Calculated properties

Co6Zn3Sn2Pb (Immm)
functional: r2SCAN meta-GGA
average nearest-neighbor distance around Pb (CN = 8): 2.630 Å